Computed values

Within r2SCAN+U, CuNa4O3 (space group Cc) (remark: without scattering by spins) is found to have a lattice thermal conductivity along a at 300 K by the Boltzmann equation in r2SCAN+U of 1.03 W/(m K), a lattice thermal conductivity along b at 300 K by the Boltzmann equation in r2SCAN+U of 1.14 W/(m K), a lattice thermal conductivity along c at 300 K by the Boltzmann equation in r2SCAN+U of 1.23 W/(m K), a lattice thermal conductivity in its best direction at 300 K by the Boltzmann equation in r2SCAN+U of 1.26 W/(m K) and a mean lattice thermal conductivity with one isotope of each element at 300 K by the Boltzmann equation in r2SCAN+U of 1.14 W/(m K).
Within HSE06, ZnMgTeSe (space group Pca21) is found to have a calculated least direct gap of 2.78 eV.
ThB6 (thorium hexaboride) (space group Pm-3m) was studied in r²SCAN, where its phonon-limited resistivity at 300 K equals 6.5 μΩ cm.
Within r2SCAN, of the electrons alone, at long wavelengths, Zn2CdTe3 (space group Cc) is found to have a birefringence of 0.013 and a refractive index of 2.790.
Within HSE06, Ga4GeSb2Te (space group I-42m) is found to have a lattice thermal conductivity in its best direction at 300 K by the Boltzmann equation in HSE06 of 13.47 W/(m K).
Ga3ZnON3 (space group P1) was studied in HSE06, where its net moment equals 0.00 μB/atom.
Within r2SCANh, GaInZnSe4 (space group I-4) is found to have a static permittivity of 9.6.
the Fe2HoB2(116) surface (space group I4/mmm) was studied in r²SCAN, where its work function equals 3.36 eV.
the BiTlP2Se6(10-3) surface (space group P21/c) was studied in r2SCAN+rVV10, where its surface energy equals 0.32 J/m2.
TiMgTb2O6 (space group P21/c) was studied in r²SCAN, where its volume equals 11.3 Å³/atom.
Within r²SCAN, Cu2SiS3 (space group Cmc21) is found to have a lattice thermal conductivity in its best direction at 300 K by the Boltzmann equation in r2SCAN of 6.46 W/(m K).
the Ga2Fe8Si(10-1) surface (space group C2/m) was studied in r²SCAN, where its surface energy equals 2.03 J/m2.